Relaxed structures from a DFT study of an adlayer of OH on Al-terminated Ni2Al3(10-11)

They can include metastable forms and reference structures, such as a clean host or a free molecule. Learned potentials proposed many of the starting structures, and made any amorphous part.

A slab (Al60H20Ni30O20), relaxed in rev-vdW-DF2 with the first 50 atoms held:
130
Lattice="11.7163 0 0 -5.5533 10.3166 0 0 0 25" pbc="T T F"
Al 5.361 1.13 6
Al 1.908 3.193 6
Al -1.546 5.256 6
Al 6.716 7.32 6
Al 3.262 9.383 6
Al 2.685 0.572 6.107
Al 8.154 1.882 6.054
Al -0.769 2.635 6.107
Al 4.7 3.946 6.054
Al 7.493 4.698 6.107
Al 1.246 6.009 6.054
Al 4.039 6.762 6.107
Al -2.208 8.072 6.054
Al 0.585 8.825 6.107
Al 6.055 10.136 6.054
Ni 9.837 0.777 7.418
Ni 6.383 2.841 7.418
Ni 2.929 4.904 7.418
Ni -0.524 6.967 7.418
Ni -3.978 9.031 7.418
Ni 7.162 0.221 7.528
Ni 3.708 2.284 7.528
Ni 0.254 4.348 7.528
Ni -3.2 6.411 7.528
Ni 5.063 8.474 7.528
Al 2.598 0.427 8.839
Al -0.856 2.49 8.839
Al 7.407 4.553 8.839
Al 3.953 6.617 8.839
Al 0.499 8.68 8.839
Al 5.391 1.179 8.892
Al 8.184 1.932 8.946
Al 1.937 3.243 8.892
Al 4.73 3.995 8.946
Al -1.517 5.306 8.892
Al 1.276 6.059 8.946
Al 6.746 7.369 8.892
Al -2.178 8.122 8.946
Al 3.292 9.433 8.892
Al 6.085 10.185 8.946
Ni 7.074 0.074 10.257
Ni 3.62 2.138 10.257
Ni 0.166 4.201 10.257
Ni -3.287 6.264 10.257
Ni 4.975 8.328 10.257
Ni 0.945 1.582 10.366
Ni 9.207 3.645 10.366
Ni 5.753 5.708 10.366
Ni 2.299 7.771 10.366
Ni -1.155 9.835 10.366
Al 4.604 3.881 11.647
Al 6.016 10.025 11.642
Al 2.655 0.467 11.657
Al 5.439 1.251 11.731
Al 8.111 1.782 11.715
Al 7.381 4.519 11.666
Al 1.164 5.92 11.694
Al 3.973 6.736 11.746
Al -2.214 7.918 11.663
Al 0.505 8.676 11.694
Al 3.343 9.504 11.684
Al -0.805 2.595 11.803
Al 1.966 3.3 11.836
Al 6.788 7.397 11.787
Al -1.539 5.285 11.906
Ni 0.928 1.391 13.043
Ni 9.957 0.869 13.057
Ni 5.637 5.61 13.051
Ni -3.858 9.101 13.054
Ni 6.406 2.895 13.226
Ni 9.038 3.478 13.207
Ni 3.038 5.158 13.154
Ni 2.171 7.687 13.158
Ni -1.227 9.672 13.154
Ni -0.463 6.922 13.263
Al 3.071 9.77 14.251
Al 4.63 3.865 14.41
Al 7.438 4.775 14.358
Al 2.65 0.433 14.462
Al 5.314 1.148 14.452
Al 6.546 7.364 14.526
Al -2.23 7.864 14.525
Al 0.466 8.73 14.477
Al 6.008 10.268 14.534
Al 1.208 2.828 14.821
O 3.589 2.08 14.889
Al -1.436 5.072 14.864
Al 1.204 6.172 14.943
Al 3.753 7.077 14.92
Al 9.983 2.062 15.048
O 1.951 4.477 14.973
O 8.076 6.494 15.116
O 7.388 0.458 15.223
O -0.5 3.471 15.449
Al 7.223 2.391 15.583
H 2.718 4.459 15.668
O 3.783 8.842 15.669
O 6.513 8.851 15.654
H 3.461 2.208 15.857
O 5.311 6.666 15.868
H -4.354 9.263 16.04
H 1.524 10.219 16.013
O 11.032 0.882 16.084
O 6.96 4.182 16.089
H -3.327 6.282 16.051
O 4.155 4.094 16.179
O -0.101 5.841 16.19
O 2.508 6.614 16.22
O -3.134 10.312 16.229
O -1.889 7.996 16.316
O 0.759 8.762 16.279
H 4.459 9.24 16.255
O 5.713 1.667 16.377
H -0.287 3.619 16.4
O 8.818 2.339 16.471
H 4.641 4.86 16.542
H -0.526 6.692 16.457
O 1.522 2.416 16.638
O -2.404 4.952 16.638
H -0.024 1.231 16.722
H 5.162 2.404 16.72
H 7.626 4.529 16.732
H 5.39 7.196 16.688
H 2.167 7.431 16.654
H -0.12 8.704 16.712
H -2.262 8.84 16.665
H 2.141 0.785 16.753
H 9.031 3.263 16.796
H 1.894 3.116 17.202
H -1.803 5.317 17.31

A slab (Al60H20Ni30O20), relaxed in rev-vdW-DF2 with the first 50 atoms held:
130
Lattice="11.7163 0 0 -5.5533 10.3166 0 0 0 25" pbc="T T F"
Al 5.361 1.13 6
Al 1.908 3.193 6
Al -1.546 5.256 6
Al 6.716 7.32 6
Al 3.262 9.383 6
Al 2.685 0.572 6.107
Al 8.154 1.882 6.054
Al -0.769 2.635 6.107
Al 4.7 3.946 6.054
Al 7.493 4.698 6.107
Al 1.246 6.009 6.054
Al 4.039 6.762 6.107
Al -2.208 8.072 6.054
Al 0.585 8.825 6.107
Al 6.055 10.136 6.054
Ni 9.837 0.777 7.418
Ni 6.383 2.841 7.418
Ni 2.929 4.904 7.418
Ni -0.524 6.967 7.418
Ni -3.978 9.031 7.418
Ni 7.162 0.221 7.528
Ni 3.708 2.284 7.528
Ni 0.254 4.348 7.528
Ni -3.2 6.411 7.528
Ni 5.063 8.474 7.528
Al 2.598 0.427 8.839
Al -0.856 2.49 8.839
Al 7.407 4.553 8.839
Al 3.953 6.617 8.839
Al 0.499 8.68 8.839
Al 5.391 1.179 8.892
Al 8.184 1.932 8.946
Al 1.937 3.243 8.892
Al 4.73 3.995 8.946
Al -1.517 5.306 8.892
Al 1.276 6.059 8.946
Al 6.746 7.369 8.892
Al -2.178 8.122 8.946
Al 3.292 9.433 8.892
Al 6.085 10.185 8.946
Ni 7.074 0.074 10.257
Ni 3.62 2.138 10.257
Ni 0.166 4.201 10.257
Ni -3.287 6.264 10.257
Ni 4.975 8.328 10.257
Ni 0.945 1.582 10.366
Ni 9.207 3.645 10.366
Ni 5.753 5.708 10.366
Ni 2.299 7.771 10.366
Ni -1.155 9.835 10.366
Al 3.366 9.511 11.645
Al 2.645 0.489 11.707
Al 5.44 1.249 11.718
Al 8.087 1.763 11.682
Al 4.623 3.876 11.672
Al 7.381 4.527 11.679
Al -1.491 5.398 11.66
Al 1.232 5.893 11.692
Al 3.978 6.716 11.727
Al -2.273 7.966 11.691
Al 0.471 8.658 11.689
Al 6.036 10.033 11.666
Al -0.749 2.659 11.801
Al 1.977 3.272 11.9
Al 6.761 7.397 11.851
Ni 9.96 0.928 12.993
Ni 9.061 3.419 13.095
Ni 5.659 5.614 13.104
Ni 2.169 7.719 13.118
Ni -3.87 9.13 13.1
Ni 0.88 1.409 13.172
Ni 3.069 5.136 13.166
Ni -1.285 9.62 13.219
Ni 6.471 2.871 13.271
Ni -0.356 6.883 13.336
Al -1.163 4.846 14.147
Al 3.044 9.781 14.158
Al 5.28 1.196 14.404
Al 7.629 4.76 14.389
Al 2.655 0.509 14.51
Al 4.7 3.881 14.465
Al 0.486 8.799 14.487
Al 4.011 6.957 14.642
Al 5.901 10.12 14.592
Al 6.717 7.242 14.724
Al -2.124 7.603 14.674
O 3.656 2.152 14.955
Al 10.148 2.251 15.009
Al 1.166 2.92 15.025
Al 1.302 6.278 15.018
O 8.255 6.379 15.021
O 2.01 4.56 15.088
O 4.409 8.854 15.106
O -0.47 3.697 15.417
O 7.967 0.402 15.583
Al 7.376 2.282 15.616
O 6.85 8.859 15.596
H 2.746 4.487 15.782
H 3.603 2.209 15.938
O 11.064 0.928 16.027
O 5.416 6.74 15.96
O 2.743 6.893 16.035
H -4.054 9.32 16.02
O 7.118 4.12 16.09
H 4.442 8.77 16.083
O 4.331 4.34 16.214
H 5.329 5.784 16.21
H 1.881 10.133 16.19
O 2.63 0.006 16.279
O 5.789 1.535 16.304
O 0.623 9.039 16.289
O 9.008 2.458 16.524
O -1.822 7.807 16.506
H -0.137 5.085 16.644
O 1.74 2.474 16.706
H -0.202 8.699 16.701
H 5.821 0.663 16.759
H 2.244 0.776 16.775
H 7.594 4.574 16.828
O 0.301 5.97 16.762
H -2.181 8.677 16.807
H 10.61 0.699 16.858
H 9.164 3.343 16.909
H 4.702 3.749 16.892
H 2.976 6.46 16.876
H -0.436 6.634 16.856
H -2.6 6.304 17.257
H 1.044 2.554 17.376
O -2.733 5.417 17.701
H -2.693 5.596 18.655

A slab (Al60H20Ni30O20), relaxed in rev-vdW-DF2 with the first 50 atoms held:
130
Lattice="11.7163 0 0 -5.5533 10.3166 0 0 0 25" pbc="T T F"
Al 5.361 1.13 6
Al 1.908 3.193 6
Al -1.546 5.256 6
Al 6.716 7.32 6
Al 3.262 9.383 6
Al 2.685 0.572 6.107
Al 8.154 1.882 6.054
Al -0.769 2.635 6.107
Al 4.7 3.946 6.054
Al 7.493 4.698 6.107
Al 1.246 6.009 6.054
Al 4.039 6.762 6.107
Al -2.208 8.072 6.054
Al 0.585 8.825 6.107
Al 6.055 10.136 6.054
Ni 9.837 0.777 7.418
Ni 6.383 2.841 7.418
Ni 2.929 4.904 7.418
Ni -0.524 6.967 7.418
Ni -3.978 9.031 7.418
Ni 7.162 0.221 7.528
Ni 3.708 2.284 7.528
Ni 0.254 4.348 7.528
Ni -3.2 6.411 7.528
Ni 5.063 8.474 7.528
Al 2.598 0.427 8.839
Al -0.856 2.49 8.839
Al 7.407 4.553 8.839
Al 3.953 6.617 8.839
Al 0.499 8.68 8.839
Al 5.391 1.179 8.892
Al 8.184 1.932 8.946
Al 1.937 3.243 8.892
Al 4.73 3.995 8.946
Al -1.517 5.306 8.892
Al 1.276 6.059 8.946
Al 6.746 7.369 8.892
Al -2.178 8.122 8.946
Al 3.292 9.433 8.892
Al 6.085 10.185 8.946
Ni 7.074 0.074 10.257
Ni 3.62 2.138 10.257
Ni 0.166 4.201 10.257
Ni -3.287 6.264 10.257
Ni 4.975 8.328 10.257
Ni 0.945 1.582 10.366
Ni 9.207 3.645 10.366
Ni 5.753 5.708 10.366
Ni 2.299 7.771 10.366
Ni -1.155 9.835 10.366
Al 3.356 9.511 11.65
Al 6.02 10.031 11.648
Al 2.653 0.478 11.675
Al 5.447 1.258 11.698
Al 8.096 1.779 11.693
Al 4.613 3.876 11.662
Al 7.377 4.522 11.67
Al 1.191 5.907 11.698
Al 3.967 6.725 11.717
Al -2.242 7.932 11.688
Al 0.477 8.66 11.697
Al -0.762 2.636 11.801
Al -1.509 5.324 11.825
Al 6.764 7.4 11.823
Al 1.968 3.286 11.871
Ni 9.947 0.913 12.984
Ni 0.908 1.377 13.107
Ni 9.062 3.462 13.131
Ni 3.047 5.145 13.142
Ni 5.631 5.62 13.081
Ni 2.163 7.712 13.127
Ni -3.865 9.127 13.063
Ni -1.265 9.642 13.191
Ni 6.449 2.88 13.272
Ni -0.38 6.875 13.372
Al 3.038 9.786 14.175
Al 5.261 1.197 14.36
Al 4.669 3.901 14.444
Al 7.538 4.768 14.368
Al 2.655 0.47 14.48
Al 0.478 8.773 14.502
Al -1.46 5.045 14.559
Al 4.026 6.981 14.626
Al -2.185 7.751 14.615
Al 5.904 10.129 14.566
Al 6.708 7.269 14.653
O 3.601 2.185 14.933
Al 1.322 2.87 14.863
O 8.244 6.407 14.902
Al 10.092 2.106 14.98
Al 1.31 6.263 15.044
O 4.412 8.868 15.104
O 1.988 4.542 15.174
O -0.403 3.534 15.349
O 6.857 8.864 15.549
O 7.876 0.39 15.58
Al 7.331 2.286 15.596
H 2.772 4.495 15.818
H 3.678 2.171 15.914
O 5.45 6.749 15.928
O 11.029 0.857 16.04
O 2.796 6.903 16.012
H -4.085 9.317 16.02
O 7.042 4.147 16.102
H 4.474 8.866 16.085
O 4.303 4.326 16.219
H 5.378 5.795 16.172
H 1.803 10.127 16.2
O 2.586 0.09 16.269
O 5.721 1.552 16.286
H -0.356 3.72 16.313
O 0.527 8.94 16.327
O 8.975 2.515 16.433
O -1.93 8.015 16.401
O -1.79 5.175 16.456
H 0.015 1.235 16.62
H -0.433 8.725 16.553
O 1.48 2.375 16.681
H 9.159 3.458 16.67
H -2.295 5.994 16.652
H -2.343 8.853 16.712
H 5.739 0.707 16.787
H 2.2 0.856 16.768
H 7.528 4.552 16.847
H 4.777 3.775 16.866
H -0.447 5.837 16.857
O 0.527 6.178 16.874
H 3.06 6.484 16.851
H 0.499 7.146 17.089
H 1.66 3.075 17.33

A slab (Al60H21Ni30O21), relaxed in rev-vdW-DF2 with the first 50 atoms held:
132
Lattice="11.7163 0 0 -5.5533 10.3166 0 0 0 25" pbc="T T F"
Al 5.361 1.13 6
Al 1.908 3.193 6
Al -1.546 5.256 6
Al 6.716 7.32 6
Al 3.262 9.383 6
Al 2.685 0.572 6.107
Al 8.154 1.882 6.054
Al -0.769 2.635 6.107
Al 4.7 3.946 6.054
Al 7.493 4.698 6.107
Al 1.246 6.009 6.054
Al 4.039 6.762 6.107
Al -2.208 8.072 6.054
Al 0.585 8.825 6.107
Al 6.055 10.136 6.054
Ni 9.837 0.777 7.418
Ni 6.383 2.841 7.418
Ni 2.929 4.904 7.418
Ni -0.524 6.967 7.418
Ni -3.978 9.031 7.418
Ni 7.162 0.221 7.528
Ni 3.708 2.284 7.528
Ni 0.254 4.348 7.528
Ni -3.2 6.411 7.528
Ni 5.063 8.474 7.528
Al 2.598 0.427 8.839
Al -0.856 2.49 8.839
Al 7.407 4.553 8.839
Al 3.953 6.617 8.839
Al 0.499 8.68 8.839
Al 5.391 1.179 8.892
Al 8.184 1.932 8.946
Al 1.937 3.243 8.892
Al 4.73 3.995 8.946
Al -1.517 5.306 8.892
Al 1.276 6.059 8.946
Al 6.746 7.369 8.892
Al -2.178 8.122 8.946
Al 3.292 9.433 8.892
Al 6.085 10.185 8.946
Ni 7.074 0.074 10.257
Ni 3.62 2.138 10.257
Ni 0.166 4.201 10.257
Ni -3.287 6.264 10.257
Ni 4.975 8.328 10.257
Ni 0.945 1.582 10.366
Ni 9.207 3.645 10.366
Ni 5.753 5.708 10.366
Ni 2.299 7.771 10.366
Ni -1.155 9.835 10.366
Al 4.528 3.873 11.618
Al 7.4 4.457 11.619
Al -2.232 7.968 11.614
Al 5.464 1.272 11.654
Al 1.143 5.939 11.678
Al 0.55 8.773 11.727
Al 3.369 9.505 11.688
Al 6.04 10.004 11.661
Al 2.688 0.562 11.772
Al 8.133 1.76 11.758
Al -0.836 2.575 11.787
Al 3.98 6.756 11.79
Al 6.819 7.414 11.799
Al 1.906 3.29 11.88
Al -1.552 5.303 11.95
Ni 5.7 5.521 12.881
Ni 0.841 1.393 13.026
Ni 10 0.827 13.107
Ni 2.97 5.146 13.119
Ni -0.46 7.105 13.094
Ni -3.818 9.187 13.109
Ni 6.332 2.902 13.189
Ni 9.056 3.435 13.294
Ni 2.164 7.668 13.275
Ni -1.307 9.66 13.254
Al 4.99 1.34 14.257
Al 7.431 4.699 14.344
Al -2.42 7.661 14.333
Al 3.075 9.747 14.256
Al 4.686 4.115 14.367
Al 6.084 7.007 14.506
Al 0.449 8.86 14.525
Al 0.147 0.038 14.794
Al 1.082 6.08 14.791
Al 1.414 2.643 14.869
O 1.858 4.406 15.026
O 7.221 0.35 15.095
O 3.231 1.859 15.113
O 7.799 6.445 15.074
Al 9.887 1.834 15.159
Al -1.624 4.573 15.184
Al -2.582 10.231 15.216
O 6.067 8.625 15.252
Al 3.368 7.331 15.363
Al 7.071 2.301 15.485
O -0.575 3.14 15.641
H 2.508 4.485 15.777
O -0.397 5.76 15.805
H 3.597 2.213 15.958
O 4.939 6.649 15.997
H 8.151 6.584 16.001
O 3.451 9.021 15.968
H 1.577 10.199 15.974
O 6.891 4.105 16.061
O 4.172 4.182 16.135
H -0.918 6.595 16.08
O 1.469 0.002 16.219
O 5.497 1.746 16.238
H 4.755 5.692 16.246
O -2.151 7.559 16.193
H 6.091 8.541 16.226
O 10.745 0.598 16.294
O 0.59 8.691 16.334
O 2.076 6.582 16.37
H 4.146 9.557 16.422
O 8.582 2.09 16.493
H -0.088 3.102 16.524
H 1.489 0.869 16.73
H 4.826 3.703 16.683
H 7.602 4.422 16.691
H 1.528 7.34 16.736
H -1.907 8.381 16.676
H 5.218 0.956 16.765
H -0.17 9.088 16.816
O 1.375 2.465 16.858
O 9.212 4.633 16.853
O -1.607 10.069 16.864
H 8.823 2.934 16.964
H 11.183 0.907 17.108
H 1.996 3.008 17.372
H -2.028 5.173 17.504
H -2.199 10.213 17.62

A slab (Al60H21Ni30O21), relaxed in rev-vdW-DF2 with the first 50 atoms held:
132
Lattice="11.7163 0 0 -5.5533 10.3166 0 0 0 25" pbc="T T F"
Al 5.361 1.13 6
Al 1.908 3.193 6
Al -1.546 5.256 6
Al 6.716 7.32 6
Al 3.262 9.383 6
Al 2.685 0.572 6.107
Al 8.154 1.882 6.054
Al -0.769 2.635 6.107
Al 4.7 3.946 6.054
Al 7.493 4.698 6.107
Al 1.246 6.009 6.054
Al 4.039 6.762 6.107
Al -2.208 8.072 6.054
Al 0.585 8.825 6.107
Al 6.055 10.136 6.054
Ni 9.837 0.777 7.418
Ni 6.383 2.841 7.418
Ni 2.929 4.904 7.418
Ni -0.524 6.967 7.418
Ni -3.978 9.031 7.418
Ni 7.162 0.221 7.528
Ni 3.708 2.284 7.528
Ni 0.254 4.348 7.528
Ni -3.2 6.411 7.528
Ni 5.063 8.474 7.528
Al 2.598 0.427 8.839
Al -0.856 2.49 8.839
Al 7.407 4.553 8.839
Al 3.953 6.617 8.839
Al 0.499 8.68 8.839
Al 5.391 1.179 8.892
Al 8.184 1.932 8.946
Al 1.937 3.243 8.892
Al 4.73 3.995 8.946
Al -1.517 5.306 8.892
Al 1.276 6.059 8.946
Al 6.746 7.369 8.892
Al -2.178 8.122 8.946
Al 3.292 9.433 8.892
Al 6.085 10.185 8.946
Ni 7.074 0.074 10.257
Ni 3.62 2.138 10.257
Ni 0.166 4.201 10.257
Ni -3.287 6.264 10.257
Ni 4.975 8.328 10.257
Ni 0.945 1.582 10.366
Ni 9.207 3.645 10.366
Ni 5.753 5.708 10.366
Ni 2.299 7.771 10.366
Ni -1.155 9.835 10.366
Al 5.493 1.34 11.581
Al 4.565 3.889 11.634
Al -2.233 7.933 11.583
Al 6.009 10.036 11.575
Al 2.743 0.571 11.743
Al 7.399 4.524 11.675
Al 1.164 5.909 11.672
Al 0.552 8.758 11.732
Al 8.149 1.782 11.784
Al 3.992 6.774 11.817
Al 3.353 9.499 11.77
Al -0.834 2.582 11.859
Al 1.937 3.295 11.884
Al -1.558 5.281 11.901
Al 6.772 7.401 11.89
Ni 0.899 1.374 12.92
Ni 5.634 5.509 13.015
Ni -0.482 7.016 13.048
Ni 2.988 5.131 13.124
Ni -3.786 9.215 13.052
Ni -1.291 9.579 13.144
Ni 6.424 2.926 13.228
Ni 9.903 0.87 13.325
Ni 9.064 3.525 13.255
Ni 2.116 7.613 13.328
Al 5.469 1.008 14.091
Al 6.094 10.011 14.215
Al -2.466 7.697 14.299
Al 4.543 3.725 14.402
Al 7.417 4.721 14.437
Al 2.83 9.826 14.376
Al 0.28 8.584 14.544
Al 6.085 7.103 14.694
Al 0.851 2.592 14.814
Al 1.123 5.851 14.832
Al 2.796 0.331 14.961
O 4.017 1.807 15.069
O 7.79 6.48 15.102
O 6.926 0.528 15.303
O 1.687 4.143 15.262
Al -1.655 4.3 15.352
Al 3.265 7.316 15.401
O 6.232 8.764 15.517
Al 9.974 1.442 15.68
O -0.468 5.63 15.678
O -0.637 2.877 15.836
H 2.536 4.143 15.822
Al 6.957 2.421 15.874
O 1.547 1.333 15.955
H 4.396 1.854 16.023
H -0.978 6.469 15.979
H -3.433 6.677 15.973
O 4.849 6.692 16.02
O 3.256 9.01 16.012
H 1.061 10.114 16.015
O 4.112 4.245 16.118
O -2.083 7.496 16.121
O 6.942 4.245 16.183
H 4.684 5.69 16.167
O 1.974 6.534 16.416
O 0.415 8.85 16.367
H 5.813 9.079 16.36
H -2.121 8.408 16.541
O -2.097 9.975 16.597
O 8.557 2.098 16.69
H -0.457 9.169 16.705
H 3.87 9.482 16.653
H 4.539 3.715 16.826
H 7.658 4.55 16.813
H 1.42 7.252 16.811
H 1.495 1.531 16.922
O 10.573 0.265 16.966
O -2.446 4.558 17.032
O 5.601 2.101 17.071
H 8.867 2.92 17.173
H -2.569 10.299 17.381
H 0.073 2.868 17.505
H -1.921 5.119 17.624
H 5.656 1.329 17.656
H 10.786 0.639 17.838
O 0.573 2.476 18.271
H 0.983 3.227 18.73

A slab (Al60H21Ni30O21), relaxed in rev-vdW-DF2 with the first 50 atoms held:
132
Lattice="11.7163 0 0 -5.5533 10.3166 0 0 0 25" pbc="T T F"
Al 5.361 1.13 6
Al 1.908 3.193 6
Al -1.546 5.256 6
Al 6.716 7.32 6
Al 3.262 9.383 6
Al 2.685 0.572 6.107
Al 8.154 1.882 6.054
Al -0.769 2.635 6.107
Al 4.7 3.946 6.054
Al 7.493 4.698 6.107
Al 1.246 6.009 6.054
Al 4.039 6.762 6.107
Al -2.208 8.072 6.054
Al 0.585 8.825 6.107
Al 6.055 10.136 6.054
Ni 9.837 0.777 7.418
Ni 6.383 2.841 7.418
Ni 2.929 4.904 7.418
Ni -0.524 6.967 7.418
Ni -3.978 9.031 7.418
Ni 7.162 0.221 7.528
Ni 3.708 2.284 7.528
Ni 0.254 4.348 7.528
Ni -3.2 6.411 7.528
Ni 5.063 8.474 7.528
Al 2.598 0.427 8.839
Al -0.856 2.49 8.839
Al 7.407 4.553 8.839
Al 3.953 6.617 8.839
Al 0.499 8.68 8.839
Al 5.391 1.179 8.892
Al 8.184 1.932 8.946
Al 1.937 3.243 8.892
Al 4.73 3.995 8.946
Al -1.517 5.306 8.892
Al 1.276 6.059 8.946
Al 6.746 7.369 8.892
Al -2.178 8.122 8.946
Al 3.292 9.433 8.892
Al 6.085 10.185 8.946
Ni 7.074 0.074 10.257
Ni 3.62 2.138 10.257
Ni 0.166 4.201 10.257
Ni -3.287 6.264 10.257
Ni 4.975 8.328 10.257
Ni 0.945 1.582 10.366
Ni 9.207 3.645 10.366
Ni 5.753 5.708 10.366
Ni 2.299 7.771 10.366
Ni -1.155 9.835 10.366
Al 4.608 3.862 11.646
Al 5.448 1.241 11.709
Al 8.121 1.744 11.708
Al 7.389 4.501 11.661
Al -1.503 5.417 11.671
Al 1.244 5.882 11.687
Al 3.976 6.713 11.713
Al -2.31 8.009 11.7
Al 0.455 8.646 11.692
Al 3.382 9.511 11.651
Al 6.067 9.996 11.673
Al 2.651 0.514 11.812
Al -0.788 2.661 11.758
Al 1.96 3.256 11.949
Al 6.778 7.399 11.89
Ni 10.049 0.915 13.05
Ni 5.674 5.582 13.008
Ni 0.795 1.441 13.058
Ni 9.064 3.397 13.142
Ni 2.18 7.731 13.111
Ni 6.454 2.858 13.248
Ni 3.089 5.129 13.157
Ni -0.321 6.843 13.348
Ni -3.926 9.152 13.262
Ni -1.3 9.59 13.282
Al -1.015 4.718 14.12
Al 3.089 9.763 14.161
Al 7.643 4.834 14.341
Al 5.165 1.252 14.396
Al 4.795 3.97 14.43
Al 0.5 8.795 14.494
Al 4.054 6.957 14.579
Al -2.057 7.495 14.728
Al 6.837 7.488 14.841
Al 2.741 0.164 14.938
O 2.073 4.551 15.037
Al 1.339 6.258 15.03
O 8.24 6.396 15.044
Al 6.016 10.139 14.961
O 3.477 1.97 15.053
Al 10.131 2.248 15.123
O 4.457 8.835 15.127
Al 1.335 2.861 15.207
O -0.361 3.579 15.449
O 7.968 0.441 15.54
Al 7.336 2.339 15.545
O 1.196 0.999 15.698
H 2.846 4.506 15.704
O 5.46 6.697 15.812
H 3.498 2.215 16.016
O 7.019 4.189 16.004
O 2.809 6.878 16.002
H 5.493 5.751 16.084
H 4.397 8.701 16.099
H 1.858 10.175 16.139
O 4.328 4.313 16.162
O 6.756 8.819 16.185
O 10.644 0.82 16.267
O 5.772 1.578 16.264
O 0.727 9.036 16.287
O 8.893 2.583 16.519
H -0.024 5.005 16.643
O -1.669 7.492 16.568
H -4.101 9.094 16.578
H 9.785 0.57 16.65
H 5.805 0.723 16.745
H 1.145 1.109 16.683
O 0.386 5.905 16.75
O -2.359 9.977 16.673
H 4.674 3.697 16.829
H 7.483 4.614 16.767
H 3.08 6.427 16.823
H -0.393 6.566 16.82
H -0.037 8.726 16.805
H 9.036 3.465 16.925
H -1.925 8.384 16.933
O 1.937 2.809 16.999
H -2.496 6.136 17.283
H 3.082 0.341 17.36
H 1.916 3.604 17.55
O -2.778 5.26 17.696
H -2.654 5.359 18.653

A slab (Al60H21Ni30O21), relaxed in rev-vdW-DF2 with the first 50 atoms held:
132
Lattice="11.7163 0 0 -5.5533 10.3166 0 0 0 25" pbc="T T F"
Al 5.361 1.13 6
Al 1.908 3.193 6
Al -1.546 5.256 6
Al 6.716 7.32 6
Al 3.262 9.383 6
Al 2.685 0.572 6.107
Al 8.154 1.882 6.054
Al -0.769 2.635 6.107
Al 4.7 3.946 6.054
Al 7.493 4.698 6.107
Al 1.246 6.009 6.054
Al 4.039 6.762 6.107
Al -2.208 8.072 6.054
Al 0.585 8.825 6.107
Al 6.055 10.136 6.054
Ni 9.837 0.777 7.418
Ni 6.383 2.841 7.418
Ni 2.929 4.904 7.418
Ni -0.524 6.967 7.418
Ni -3.978 9.031 7.418
Ni 7.162 0.221 7.528
Ni 3.708 2.284 7.528
Ni 0.254 4.348 7.528
Ni -3.2 6.411 7.528
Ni 5.063 8.474 7.528
Al 2.598 0.427 8.839
Al -0.856 2.49 8.839
Al 7.407 4.553 8.839
Al 3.953 6.617 8.839
Al 0.499 8.68 8.839
Al 5.391 1.179 8.892
Al 8.184 1.932 8.946
Al 1.937 3.243 8.892
Al 4.73 3.995 8.946
Al -1.517 5.306 8.892
Al 1.276 6.059 8.946
Al 6.746 7.369 8.892
Al -2.178 8.122 8.946
Al 3.292 9.433 8.892
Al 6.085 10.185 8.946
Ni 7.074 0.074 10.257
Ni 3.62 2.138 10.257
Ni 0.166 4.201 10.257
Ni -3.287 6.264 10.257
Ni 4.975 8.328 10.257
Ni 0.945 1.582 10.366
Ni 9.207 3.645 10.366
Ni 5.753 5.708 10.366
Ni 2.299 7.771 10.366
Ni -1.155 9.835 10.366
Al 4.626 3.86 11.617
Al -2.26 7.983 11.644
Al 5.996 9.992 11.63
Al 2.683 0.483 11.717
Al 5.455 1.271 11.73
Al 7.388 4.524 11.676
Al 1.139 5.888 11.667
Al 3.985 6.733 11.705
Al 0.555 8.751 11.698
Al 3.338 9.497 11.724
Al 8.15 1.775 11.799
Al -0.851 2.585 11.825
Al 6.795 7.405 11.831
Al 1.935 3.259 11.852
Al -1.552 5.309 11.953
Ni 0.848 1.341 12.911
Ni 3.003 5.081 13.013
Ni 5.603 5.604 13.052
Ni -0.435 7.106 13.087
Ni 2.172 7.574 13.146
Ni 10.013 0.782 13.184
Ni -3.916 9.236 13.192
Ni -1.2 9.674 13.164
Ni 6.448 2.949 13.292
Ni 9.027 3.531 13.317
Al 4.511 3.785 14.335
Al 5.468 1.089 14.391
Al 7.412 4.925 14.373
Al -2.327 7.899 14.391
Al 3.255 9.453 14.366
Al 0.525 8.758 14.55
Al 0.86 2.808 14.62
Al 6.527 7.587 14.556
Al 3.809 6.584 14.685
Al 2.793 0.407 14.802
O 3.706 2.069 14.831
Al 1.213 5.997 14.822
O 7.206 0.023 14.948
Al 0.058 0.08 14.923
O 8.013 6.554 15.109
Al 9.833 1.853 15.251
O 1.713 4.251 15.251
Al -1.606 4.595 15.274
Al 7.038 2.702 15.633
O -0.629 3.142 15.608
O -0.358 5.843 15.746
O 1.375 1.376 15.754
H 3.792 2.244 15.8
H 2.516 4.244 15.857
O 5.22 6.919 15.852
O 6.721 8.912 15.916
H 1.649 10.156 15.922
H -0.833 6.69 16.041
H -3.297 6.754 16.015
O 4.126 4.212 16.085
O 2.486 6.515 16.064
O 3.559 9.086 16.143
O 6.886 4.431 16.233
H 5.492 6.043 16.206
O -1.98 7.758 16.218
O 5.737 1.627 16.299
O 0.665 8.554 16.349
O 10.736 0.696 16.384
H 2.189 7.39 16.421
H 4.071 8.316 16.448
O 8.509 2.173 16.537
H -2.025 8.727 16.534
O -2.121 10.268 16.494
H 4.512 10.283 16.567
H 1.274 1.602 16.727
H 4.805 4.164 16.777
H 7.7 4.679 16.785
H -0.151 8.308 16.814
H 6.265 8.772 16.768
O -2.445 4.717 16.942
H 5.673 0.951 16.999
H 8.858 2.912 17.101
H 2.832 0.18 17.221
H 0.084 2.974 17.373
H -1.936 5.22 17.599
O 0.775 2.693 18.027
H 1.341 3.479 18.127
